Tl3AsSeS2 (space group #8)
functional: PBEsol
remark: doubtful: the cell and its end members may not have kept one structure
energy of mixing from Tl3AsSe3 and Tl3AsS3 in the R3m structure: -0.234 meV/atom